DFT-r2SCAN run on Mo2Ru3Al2Rh (Amm2) finished: density = 9.514 g/cm³, mean distance to the nearest neighbour = 2.583 Å, lattice constant a = 4.339 Å, lattice constant b = 5.609 Å, lattice constant c = 9.353 Å, mean distance from the Al site to its 12 nearest neighbours = 2.718 Å
DFT-PBEsol run on Ba3Sc2O6 (#139) finished: elastic Debye temperature = 386.1 K
DFT-PBEsol run on MgHgZn2Te4 (#156) finished: energy of formation = -0.42 eV per atom
M06-SX run on Mg2CdZnO4 (#115) finished: theoretical band gap = 3.19 eV
DFT-PBEsol run on NaAuICl (#160) (remark: without LO-TO splitting) finished: top optical phonon = 316 cm⁻¹
PET-OMat-S (machine-learned potential) run on YInSc2Te2 (#99), +0.8% biaxial strain in the (001) plane finished: lowest optical phonon at the zone centre (negative if imaginary) = 24.09 cm⁻¹
DFT-r2SCAN run on NbRhPtAg (I-4m2) finished: resistivity from phonons at 300 K (in the basal plane) = 13.13 μΩ cm, resistivity from phonons at 300 K (along c) = 7.656 μΩ cm, electron-phonon coupling constant λ = 0.218, electrons' mean free path at 300 K = 11.83 nm
DFT-PBEsol run on Ag2Zn (#69) finished: volume = 15.7 Å³ per atom
optB88-vdW run on Rb2TlRhF6 (Fm-3m) finished: volume = 19.0 Å³ per atom
DFT-PBEsol run on SiGe (#115), +1% uniaxial strain along [100] finished: volume = 21.4 Å³ per atom
PET-MAD-S 1.6 (machine-learned potential) run on RaAlInTe4 (#23), +2.4% uniaxial strain along [100] (remark: without LO-TO splitting) finished: top optical phonon = 300 cm⁻¹
DFT-r2SCAN run on β-Ag2CdI4 (#121), -2.4% biaxial strain in the (100) plane finished: theoretical band gap = 2.24 eV